Simulation summary

Pb₄SnSe₅ [Immm] / DFT-PBEsol / lowest zone-centre optic mode frequency (negative when imaginary): 16.15 cm⁻¹
CoPt5 [P-62m] / PET-OMat-S (machine-learned potential) / lowest zone-centre optic mode frequency (negative when imaginary): 65.49 cm⁻¹
Mn₃B₂ [P4/mbm] / DFT-PBEsol / lowest zone-centre optic mode frequency (negative when imaginary): 203.0 cm⁻¹
Ba2SrReO6 [C2/m] / MACE-MPA-0 (machine-learned potential) / lowest zone-centre optic mode frequency (negative when imaginary): 44.71 cm⁻¹
Sc₃Mn₂PdGe₃ [Amm2] / DFT-PBEsol (remark: not the ground state) / lowest zone-centre optic mode frequency (negative when imaginary): 98.59 cm⁻¹
ScAg₃Zn₂ [P6₃/mmc] / SevenNet-0 (machine-learned potential) / lowest zone-centre optic mode frequency (negative when imaginary): 27.16 cm⁻¹
HfPt2S6 [R-3] / rVV10 / lowest zone-centre optic mode frequency (negative when imaginary): -38.40 cm⁻¹
ordered HfSe₀.₅Te₁.₅ [Pm] / rVV10 / lowest zone-centre optic mode frequency (negative when imaginary): 43.59 cm⁻¹
Hf₄CoAg [P4/mmm] / MACE-MPA-0 (machine-learned potential) / lowest zone-centre optic mode frequency (negative when imaginary): 50.47 cm⁻¹
ScSeS [P-1] / SevenNet-0 (machine-learned potential) / lowest zone-centre optic mode frequency (negative when imaginary): 73.38 cm⁻¹
V₂MoAu [P4/nmm] / PET-OMat-S (machine-learned potential) / lowest zone-centre optic mode frequency (negative when imaginary): 50.95 cm⁻¹
Mg₄Zn₃ [P6₃/m] / MACE-MPA-0 (machine-learned potential) / lowest zone-centre optic mode frequency (negative when imaginary): 52.05 cm⁻¹
RbScO₂ [I4̄2d] / SevenNet-0 (machine-learned potential) / lowest zone-centre optic mode frequency (negative when imaginary): 65.65 cm⁻¹
W₇Cr₆ [R3̄m] / DFT-PBEsol / lowest zone-centre optic mode frequency (negative when imaginary): 75.26 cm⁻¹
Ti₂CSb [R3̄m] / SevenNet-l3i5 (machine-learned potential) / lowest zone-centre optic mode frequency (negative when imaginary): 95.57 cm⁻¹
NH₄At [P4̄3m] / DFT-PBEsol / lowest zone-centre optic mode frequency (negative when imaginary): 132.8 cm⁻¹
YPtAg [Cmcm] / MACE-MPA-0 (machine-learned potential) / lowest zone-centre optic mode frequency (negative when imaginary): 62.01 cm⁻¹
In₃PAs₂ [P3̄m1] / MACE-MPA-0 (machine-learned potential) / lowest zone-centre optic mode frequency (negative when imaginary): 55.54 cm⁻¹
Ba3Sr2In4 [P-3m1] / MACE-MPA-0 (machine-learned potential) / lowest zone-centre optic mode frequency (negative when imaginary): 33.43 cm⁻¹
Ti3ZnAl2 [P4/mmm] / DFT-PBEsol / lowest zone-centre optic mode frequency (negative when imaginary): 121.4 cm⁻¹
Ba₂Sr₂Ca₃ [P1̄] / PET-OMAD-S (machine-learned potential) / lowest zone-centre optic mode frequency (negative when imaginary): 32.64 cm⁻¹
RbIrPoO₆ [P312] / DFT-PBEsol / lowest zone-centre optic mode frequency (negative when imaginary): 67.78 cm⁻¹
V₄NiGa [Cmmm] / DFT-PBEsol / lowest zone-centre optic mode frequency (negative when imaginary): 137.7 cm⁻¹
Sc₂NiAs [Amm2] / MACE-MPA-0 (machine-learned potential) / lowest zone-centre optic mode frequency (negative when imaginary): 116.8 cm⁻¹